Simulation summary

rhombohedral Al<sub>6</sub>C<sub>3</sub>N<sub>2</sub> (space group R-3m), H<sub>C</sub> defect (4-fold site), on 1 of 9 sublattice sites by HSE06 (remark: doubtful) => substitution energy 2.4 eV
orthorhombic B<sub>3</sub>P<sub>2</sub>As (space group Pmm2), neutral As<sub>B</sub> defect (site 3 of 4), pure-element reservoirs, 24-atom supercell by PBEsol+D3 (remark: doubtful) => formation energy 3.8 eV
trigonal Sc<sub>3</sub>NiGa<sub>2</sub>Al<sub>3</sub> (space group P31m), Cd<sub>Ga</sub> defect, on 1 of 6 sublattice sites by r2SCAN => density of states within about 0.4 eV of the Fermi level 0.328 states/eV per atom
tetragonal GeS<sub>2</sub> (space group P4<sub>2</sub>/nmc), Pt<sub>Ge</sub> defect, on 1 of 8 sublattice sites by TPSS (remark: doubtful) => extinction coefficient at 193 nm 1.776
hexagonal SrAs (space group P-6m2), (11-20)-oriented surface, t<sub>film</sub> = 12.0 Å by PBEsol (remark: doubtful) => density of states within about 0.2 eV of the Fermi level 0.332 states/eV per atom
orthorhombic V<sub>3</sub>Cu (space group Cmmm), (010)-oriented surface, t<sub>film</sub> = 7.8 Å by r2SCAN => mean distance to the nearest neighbour 2.424 Å, distance between the film's outermost nuclei 5.843 Å, shortest distance between two atoms 2.404 Å
monoclinic Zn<sub>4</sub>S<sub>3</sub>Se (space group Cm) by rev-vdW-DF2 => theoretical widest gap near the Fermi level 1.507 eV, theoretical gap between filled and empty levels 1.507 eV
tetragonal ZrAu (space group P4/mmm) by r2SCAN => lattice constant a 3.121 Å, lattice constant c 4.015 Å, density 12.24 g/cm³, mean distance to the nearest neighbour 2.983 Å, shortest distance between two atoms 2.983 Å
monoclinic CoNiB<sub>2</sub> (space group C2/m) by PBEsol+DMFT => largest lasting moment of a d shell in the paramagnet 0.167 μB, largest instantaneous moment of a d shell 1.415 μB, mass enhancement of the quasiparticles 1.289
tetragonal YRu<sub>2</sub>Ga<sub>2</sub>C (space group P4/mmm), Ag<sub>Ru</sub> defect, on 1 of 8 sublattice sites by HSE06 => density of states within about 0.4 eV of the Fermi level 0.330 states/eV per atom
tetragonal AuAgIn<sub>4</sub> (space group P4/mmm) by PET-MAD-S 1.6 (machine-learned potential) => elastic constant C44 16.02 GPa, Poisson's ratio (Hill average) 0.403, longitudinal speed of sound in a polycrystal 2.847 km/s, transverse speed of sound in a polycrystal 1.149 km/s, elastic Debye temperature 134.2 K
LiNbO3-type ZnGeO<sub>3</sub>, Ga<sub>Zn</sub> defect, on 1 of 8 sublattice sites by PBEsol => substitution energy 0.2 eV
trigonal SrH<sub>2</sub>S<sub>2</sub> (space group P-3m1), 2D sheet, 2-layer stack by r2SCAN+D4 => hole mass (harmonic mean over directions) 0.850 m_e
orthorhombic MgZn<sub>4</sub>S<sub>4</sub>Se (space group Imm2) by PBEsol => theoretical smallest direct gap 1.936 eV
beta-BaV<sub>2</sub>P<sub>4</sub>O<sub>14</sub> by r2SCAN => largest spin moment on one atom 1.638 μB
AgAuCuSn, (010) slab, approximately 9 Å thick, indexed in the ordered unit cell, with Ni on the outermost Ag sites by PBEsol => work function 4.7 eV
orthorhombic Ba<sub>3</sub>CaMg (space group Cmcm), (001)-oriented surface, t<sub>film</sub> = 9.3 Å by r2SCAN => surface energy 0.4 J/m2
infinite-layer SrCuO<sub>2</sub> (space group P4/mmm), La<sub>Sr</sub> defect, on 1 of 8 sublattice sites by PBEsol+DMFT => largest lasting moment of a d shell in the paramagnet 0.099 μB, largest instantaneous moment of a d shell 0.683 μB
orthorhombic PtAl<sub>3</sub> (space group Pnma), (110)-oriented surface, t<sub>film</sub> = 7.6 Å by HSE12s => density of states within about 0.2 eV of the Fermi level 0.304 states/eV per atom
monoclinic Sc<sub>3</sub>Te<sub>2</sub>Se<sub>2</sub> (space group C2/m), (110)-oriented surface, t<sub>film</sub> = 11.1 Å by r2SCAN => surface energy 0.6 J/m2
cubic RhCo<sub>3</sub>N (space group Pm-3m), neutral Co<sub>Rh</sub> defect, calculated in a cell of 40 atoms by PBEsol+DMFT => largest lasting moment of a d shell in the paramagnet 1.723 μB, largest instantaneous moment of a d shell 1.914 μB
monoclinic RbHgBr<sub>3</sub> (space group C2/m), (001)-oriented surface, t<sub>film</sub> = 10.2 Å by r2SCAN => ionization energy 6.6 eV
orthorhombic Ga<sub>2</sub>STe<sub>2</sub> (space group Imm2) by HSE06 => theoretical smallest direct gap 2.407 eV
tetragonal BaRh<sub>2</sub>Ge<sub>2</sub> (space group I4/mmm) by PET-OMAD-S (machine-learned potential) => formation energy -0.8 eV/atom
rhombohedral Sc<sub>2</sub>Fe<sub>3</sub>Ir (space group R-3m) by PBEsol+DMFT => largest lasting moment of a d shell in the paramagnet 1.086 μB, largest instantaneous moment of a d shell 2.058 μB
orthorhombic Cs<sub>2</sub>Pb<sub>2</sub>I<sub>3</sub>Br<sub>3</sub> (space group Pmc2<sub>1</sub>) by HSE06 => energy of mixing from CsPbBr3 and CsPbI3 in the Pnma structure 10.40 meV/atom
tetragonal Ti<sub>5</sub>Cu<sub>2</sub>Ni (space group I4/mmm) by r2SCAN+rVV10 => volume 14 Å³/atom
RhMn<sub>3</sub>Te<sub>8</sub>, 2D sheet by r2SCAN => work function 4.7 eV
AuCu2In4 (space group C2/m), (100) surface, 7.1 Å film by LDA => density of states within about 0.2 eV of the Fermi level 0.336 states/eV per atom
MgBiS<sub>2</sub>Br, (100) slab, approximately 13 Å thick, indexed in the ordered unit cell, with Sb on the outermost Bi sites by r2SCAN => electron affinity 4.4 eV
hexagonal Cs<sub>3</sub>AuO (space group P6<sub>3</sub>/mmc), (10-10)-oriented surface, t<sub>film</sub> = 20.1 Å by PBEsol => surface energy 0.1 J/m2
orthorhombic Ti<sub>3</sub>WSi<sub>8</sub> (space group C222) by r2SCAN => lattice constant a 8.202 Å, lattice constant b 8.510 Å, lattice constant c 4.727 Å